First-principles data

(P$_{3}$N$_{5}$H$_{5}$Cl$_{4}$)(P$_{2}$O$_{2}$NCl$_{4}$) (space group P$\bar{1}$); r2SCAN+rVV10; formation energy: -0.84 eV/atom